crystal & space group & system & functional & remark & result \\
\hline
B2 HfCo & #221 & - & DFT (LDA) & - & density of states within about 0.2 eV of the Fermi level 1.043 states/eV per atom; largest spin moment on one atom 0.000 μB \\
Sr$_{2}$ZrNbO$_{6}$ & #123 & started as P4/mmm & AM05 & - & energy of formation -3.22 eV per atom \\
Sn$_{2}$ZrS$_{5}$Se & #156 & - & PBE+D3(BJ) & - & volume 22.7 Å³ per atom \\
SrCaHfSnO$_{6}$ & #216 & - & DFT-r2SCAN & doubtful & hole mass (harmonic mean over directions) 1.200 m_e \\